{"compound": "WF6 adsorbed on bare amorphous HfO2", "system": "coverage 0.84 per nm², intact", "method": "HSE06-D3//r2SCAN+rVV10", "remark": "not checked against measurements; one small patch, and a learned potential made the glass; at best metastable, as a reacted form is lower in r2SCAN+rVV10; a bond of the surface opens", "adsorbate binding energy Eb (more negative = stronger binding) [eV]": -2.72}
{"compound": "NiCp(NO) adsorbed on Al/Ni-terminated NiAl(110) precovered with 10.7 H per nm²", "system": "slab cell with a surface area of 0.94 nm²", "method": "r2SCAN+rVV10//rev-vdW-DF2", "remark": "the same calculation in rev-vdW-DF2 missed its lab check on clean surfaces; the layer rearranges into a higher form than its reference, and a lower one may exist", "adsorption energy ΔE_ads (exothermic negative) [eV]": -2.25, "adsorption energy penalty vs. the clean surface (positive = weaker binding) [eV]": 0.25}
{"compound": "CH3 adsorbed on Ru(10-15) precovered with 2.4 Me-amd per nm²", "system": "1.69 nm² cell, Me-amd: N,N'-dimethylacetamidinate", "method": "optB88-vdW//rev-vdW-DF2", "remark": "the same calculation in rev-vdW-DF2 missed its lab check on clean surfaces", "adsorption energy ΔE_ads (exothermic negative) [eV]": -1.96}
{"compound": "Hf(OtBu)4 adsorbed on Si0.5Ge0.5(100)-(2×1), with one H on each dimer atom", "system": "molecularly adsorbed at 0.41 per nm²", "method": "r2SCAN+rVV10", "remark": "not checked against measurements; one random arrangement of the alloy", "adsorbate binding energy Eb (more negative = stronger binding) [eV]": -0.72}